Computed values

crystal  system  functional  remark  result
P21/c ZrO2 with 3.12% of the cations replaced by Be, charge-balanced by O vacancies at 1.56% site concentration  fully relaxed, single Zr31BeO63 SQS  r²SCAN+rVV10  -  mean Born effective charge on Be atoms 2.02 e; mean Born effective charge on Zr atoms 5.27 e; mean Born effective charge on O atoms -2.63 e
polar o-ZrO2 with 3.12% of the cations replaced by Be and 1.56% of the O sites left vacant as compensation  (001) film, -2% biaxial strain, one Zr31BeO63 SQS  r²SCAN+rVV10  -  mean Born effective charge on Be atoms 2.02 e; mean Born effective charge on Zr atoms 5.37 e; mean Born effective charge on O atoms -2.67 e
P21/c HfO2 with 6.25% of the cations replaced by Be, charge-balanced by O vacancies at 3.12% site concentration  fully relaxed, single Hf30Be2O62 SQS  r²SCAN+rVV10  -  mean Born effective charge on Be atoms 1.99 e; mean Born effective charge on Hf atoms 5.05 e; mean Born effective charge on O atoms -2.51 e
tetragonal (P42/nmc) HfO2 with Be on 3.12% of the cation sites and compensating vacancies on 1.56% of the O sites  clamped to the polar phase's (001) plane at -2% biaxial strain, in its own lowest orientation, one quasi-random Hf31BeO63 cell  r²SCAN+rVV10  the tetragonal cell is distorted, and is tetragonal only on average  mean Born effective charge on Be atoms 2.09 e; mean Born effective charge on Hf atoms 5.20 e; mean Born effective charge on O atoms -2.59 e
P21/c HfO2 with 3.12% of the cations replaced by Be, charge-balanced by O vacancies at 1.56% site concentration  fully relaxed, single Hf31BeO63 SQS  r²SCAN+rVV10  -  mean Born effective charge on Be atoms 2.03 e; mean Born effective charge on Hf atoms 5.11 e; mean Born effective charge on O atoms -2.54 e
monoclinic (P21/c) HfO2 with Be on 9.38% of the cation sites and compensating vacancies on 4.69% of the O sites  stress-free, one quasi-random Hf29Be3O61 cell  r²SCAN+rVV10  -  mean Born effective charge on Be atoms 2.01 e; mean Born effective charge on Hf atoms 5.03 e; mean Born effective charge on O atoms -2.49 e